crystal	space group	method	result
MgHg(SeO4)2	C2/m	HSE06	computed band gap 3.8 eV
S2Sc6Se3Si	C2/m, No. 12	r2SCAN	bulk modulus 89 GPa
La2ZrIrP2O2	P-4m2	r2SCAN	mean Bader charge (La) 2.02 e; mean Bader charge (Zr) 1.72 e; mean Bader charge (Ir) -0.85 e; mean Bader charge (P) -1.10 e; mean Bader charge (O) -1.35 e
Bi3Cr4LaO12	Pm, No. 6	r2SCAN+U shifted to the HSE06 gap	onset of direct absorption at 1 per μm 3.85 eV; computed onset above band gap 0.17 eV; onset of direct absorption at 10 per μm 4.01 eV; direct absorption at 589 nm 0.00 per μm; efficiency of an ideal solar cell 0.5 μm thick by direct absorption 0.2 %
ordered Rb0.5Na0.5NiCl4	R-3, No. 148	r2SCAN+U+rVV10	nearest neighbours (Ni–Cl) 2.15 Å; nearest neighbours (Na–Cl) 2.78 Å; nearest neighbours (Rb–Cl) 3.50 Å
Gd2IrPb	P4/mmm, No. 123	r2SCAN	mean Bader charge (Gd) 1.41 e; mean Bader charge (Ir) -1.80 e; mean Bader charge (Pb) -1.01 e
Yb2SnGe2	P4/mbm	r2SCAN	mean Bader basin volume (Yb) 17.1 Å³; mean Bader basin volume (Sn) 30.0 Å³; mean Bader basin volume (Ge) 25.9 Å³
Sr5Zn3	P4/mmm, No. 123	r2SCAN	mean Bader basin volume (Sr) 28.5 Å³; mean Bader basin volume (Zn) 46.9 Å³
V10Fe	C2/m	r2SCAN	field gradient Vzz (Fe) 0.61 ×10²¹ V/m²; field gradient's asymmetry (Fe) 0.45
Sr3Ir2O7	I4/mmm	r2SCAN	colour CIELAB (L*) 45; colour CIELAB (a*) -6; colour CIELAB (b*) -6; colour CIELAB (C*) 9
CaLiNpO5	C2/c, No. 15	r2SCAN	nearest neighbours (Li–O) 1.92 Å; nearest neighbours (Np–O) 1.92 Å; nearest neighbours (Ca–O) 2.28 Å
V4MoSn	P4/mmm	r2SCAN	states at Fermi level with spin-orbit coupling 0.61 per eV per atom
AlGaPt	F-43m, No. 216	r2SCAN	permittivity at 633 nm (ε1) -16; permittivity at 633 nm (ε2) 4.7
Bi2MgPt2Zr	I-42d, No. 122	r2SCAN	volume 23 Å³/atom
Br2Cl4Rb2Ru	I4/mmm, No. 139	r2SCAN+rVV10 shifted to the HSE06 gap	refractive index at long wavelengths 2.04; electronic permittivity 4.15; refractive index at 589 nm 1.90; birefringence at long wavelengths 0.124; birefringence at 589 nm 0.760; onset of direct absorption at 1 per μm 1.83 eV
Rh3Ti2Y	P4/mmm, No. 123	r2SCAN	mean interband ε2 from 800 to 2500 nm 40